PBEsol gives the point defect Nb_{Ti}× in AlCo₅NbTi (P4/mmm) (periodic cell with 32 atoms) an average DOS within approximately ±0.4 eV of the Fermi level of 0.601 states/eV per atom, a spin polarisation of the electronic states near the Fermi level of -13.65 %, a total spin moment ms of the cell of 2.061 μ_B and a largest local magnetic moment (spin contribution) of 0.331 μ_B. HSE06 gives WCo4NiSi9 (R3m) an average DOS within approximately ±0.4 eV of the Fermi level of 0.226 states/eV per atom. HISS gives Ti₂ScLiO₆ (R3) a calculated width of the largest electronic gap close to EF of 5.799 eV and a calculated E_LUMO − E_HOMO of 5.799 eV. HISS+SOC predicts that the (100) surface of In5AsSb4 (I-4) (15.2 Å film) has a calculated VBM–CBM gap of 1.11 eV. HSE06 gives Pd₈VTi₃ (C2/m) an average DOS within approximately ±0.4 eV of the Fermi level of 0.429 states/eV per atom, a spin polarisation of the electronic states near the Fermi level of -4.06 % and a largest local magnetic moment (spin contribution) of 2.074 μ_B. PET-OMAD-S (machine-learned potential) gives Pt₃SeTe₅ (P31m) a compression modulus of 58 GPa. r2SCAN gives IrNaRb₂Cl₆ (P-3m1) a formation energy from the elements of -1.65 eV atom⁻¹. HSE06 predicts that the point defect Sn_{Si}× (site 11 of 12) in ordered Sn₀.₁₈₇₅Ge₀.₀₆₂₅Si₀.₇₅ (Cm) (periodic cell with 32 atoms) has an average DOS within approximately ±0.4 eV of the Fermi level of 0.051 states/eV per atom. r2SCAN gives the point defect V_{Ni}× (site 2 of 2) in NiCoFeB₃ (Cm) (periodic cell with 36 atoms) an average DOS within approximately ±0.4 eV of the Fermi level of 0.384 states/eV per atom, a spin polarisation of the electronic states near the Fermi level of -8.17 %, a total spin moment ms of the cell of 9.935 μ_B and a largest local magnetic moment (spin contribution) of 1.789 μ_B. PBEsol gives the point defect Pd_{Ru} in IrRuYSi₂ (I-4m2) (11.1% Pd-doped) an average DOS within approximately ±0.4 eV of the Fermi level of 0.362 states/eV per atom. HSE06 predicts that BaOsF6 (R-3m) (remark: doubtful) has an electron band mass of 5.79 m_0. rVV10 gives the point defect V_{S}× (site 2 of 5) in TaZr₂Hf₂S₁₀ (P-3m1) (periodic cell with 45 atoms) an average DOS within approximately ±0.4 eV of the Fermi level of 0.220 states/eV per atom. optPBE-vdW gives a neutral Ga-on-Bi antisite in BiGaO3 (Pnma) (40-atom cell, from the pure elements) (remark: doubtful: it includes the strain energy of another functional's geometry) a defect formation energy of -0.69 eV. LDA predicts that NiHfSi₂ (P4/nmm) (remark: doubtful: it includes the strain energy of another functional's geometry) has a formation energy from the elements of -0.71 eV atom⁻¹. HSE06 gives Cr substituting for Pd in PdPbF6 (R-3m) (1 in 4) a calculated E_LUMO − E_HOMO of 2.963 eV, a total spin moment ms of the cell of 2 μ_B and a largest local magnetic moment (spin contribution) of 1.940 μ_B. LDA gives the point defect P_{Se} (site 2 of 2) in W₄TaS₈Se₂ (P1) (1/4 substitution) (remark: doubtful: the average over energy may be far from the value at the Fermi level itself, and can even change the other way) an average DOS within approximately ±0.4 eV of the Fermi level of 0.302 states/eV per atom. LDA (VWN) gives the Heusler GaNi₂Zr (110) surface (film 6.4 angstroms in thickness) (remark: doubtful) an average DOS within approximately ±0.2 eV of the Fermi level of 0.550 states/eV per atom. PBEsol predicts that the point defect V_{Cu}× in Y₂CuGeBi (P6₃/mmc) (periodic cell with 30 atoms) has an average DOS within approximately ±0.4 eV of the Fermi level of 0.278 states/eV per atom. PBEsol gives the point defect W_{Cu} in 3R-CuYO₂ (1/13 substitution) a total spin moment ms of the cell of 1 μ_B and a largest local magnetic moment (spin contribution) of 0.257 μ_B. r2SCAN gives Fe substituting for Ti in Zr3TiN (R-3m) (1 in 7) (remark: doubtful: the cells may be in different spin or electronic states, so their differences needn't come from the stated change) a substitution energy E_sub of 0.26 eV. MACE-MPA-0 (machine-learned potential) gives BaGeAsP (I2₁2₁2₁) a formation energy from the elements of -0.56 eV atom⁻¹. r2SCAN gives the In₂AuBaGe (100) surface (I4mm) (film 7.0 angstroms in thickness) a surface energy σ of 0.66 J m-2. PBEsol predicts that the (010) surface of LuSeO3F (P21/m) (6.9 Å film) has an ionization potential (IP) of 6.77 eV. HSE12s predicts that the point defect Zr_{Hf} (site 1 of 2) in Hf₃CaN₄ (P6₃/mmc) (16.7% Zr-doped) has an average DOS within approximately ±0.4 eV of the Fermi level of 0.197 states/eV per atom.